formula  symmetry  system  functional  result
SnGeO₄  #65  Niᵢ center  the study of a defect (r2SCAN, against HSE06's band edges)  defect formation energy for a midgap Fermi level, minimized over the allowed atomic chemical potentials 0.42 eV; ΔEf of the interstitial (EF at mid-gap, μ of the pure element) 0.30 eV
YSc₃O₆  #206  Cr_Sc center  the study of a defect (r2SCAN, against HSE06's band edges)  defect formation energy for a midgap Fermi level, minimized over the allowed atomic chemical potentials 0.96 eV
SrCaZn₂As₃  #12  Hᵢ center  the study of a defect (r2SCAN, against HSE06's band edges)  defect formation energy for a midgap Fermi level, minimized over the allowed atomic chemical potentials 1.18 eV
Zn₂TeSe  #160  P_Se center  the study of a defect (r2SCAN+rVV10, against HSE06's band edges)  defect formation energy for a midgap Fermi level, minimized over the allowed atomic chemical potentials 0.01 eV; E_form (lowest-energy defect site, midgap EF, growth conditions favouring the defect) 0.01 eV
beta-Si3N4  P63/m  Mn on Si's site  the study of a defect (r2SCAN, against HSE06's band edges)  defect formation energy for a midgap Fermi level, minimized over the allowed atomic chemical potentials 1.89 eV
Cu₂GeO₃  #9  Lu_Ge center  the study of a defect (r2SCAN, against HSE06's band edges, with one trapped carrier's self-interaction removed)  defect formation energy for a midgap Fermi level, minimized over the allowed atomic chemical potentials 1.27 eV
hafnium titanate  #18  Neᵢ center  the study of a defect (r2SCAN, against HSE06's band edges)  defect formation energy for a midgap Fermi level, minimized over the allowed atomic chemical potentials 3.24 eV; ΔEf of the interstitial (EF at mid-gap, μ of the pure element) 3.24 eV
LaBiO4  C2/c  interstitial Se  the study of a defect (r2SCAN, against HSE06's band edges)  defect formation energy for a midgap Fermi level, minimized over the allowed atomic chemical potentials 2.53 eV; ΔEf of the interstitial (EF at mid-gap, μ of the pure element) -1.38 eV
magnesium heptaboride  #74  Be_B center  the study of a defect (r2SCAN, against HSE06's band edges)  defect formation energy for a midgap Fermi level, minimized over the allowed atomic chemical potentials 1.37 eV
Hg₃ZnS₄  #215  Fᵢ center  the study of a defect (r2SCAN+rVV10, against HSE06's band edges)  defect formation energy for a midgap Fermi level, minimized over the allowed atomic chemical potentials 1.56 eV; ΔEf of the interstitial (EF at mid-gap, μ of the pure element) -1.39 eV
Pb5Zr3Ti2O15  Cm  Bi on Zr's site  the study of a defect (r2SCAN, against HSE06's band edges)  defect formation energy for a midgap Fermi level, minimized over the allowed atomic chemical potentials 0.74 eV
In₂WO₆  #19  Beᵢ center  the study of a defect (r2SCAN, against HSE06's band edges, with one trapped carrier's self-interaction removed)  defect formation energy for a midgap Fermi level, minimized over the allowed atomic chemical potentials -0.56 eV; ΔEf of the interstitial (EF at mid-gap, μ of the pure element) -4.22 eV
AgMg2AlTe4  I-42m  Co on Al's site  the study of a defect (r2SCAN+rVV10, against HSE06's band edges)  defect formation energy for a midgap Fermi level, minimized over the allowed atomic chemical potentials 0.65 eV
SnGe₇Te₈  #160  Sb_Te center  the study of a defect (r2SCAN+rVV10, against HSE06's band edges)  defect formation energy for a midgap Fermi level, minimized over the allowed atomic chemical potentials 0.26 eV
TiSn7O16  Immm  interstitial Au  the study of a defect (r2SCAN, against HSE06's band edges)  defect formation energy for a midgap Fermi level, minimized over the allowed atomic chemical potentials 4.77 eV; Au_i formation energy (EF at midgap, elemental Au reference) 4.77 eV
BaSrO₂  #166  Brᵢ center  the study of a defect (r2SCAN, against HSE06's band edges)  defect formation energy for a midgap Fermi level, minimized over the allowed atomic chemical potentials 5.09 eV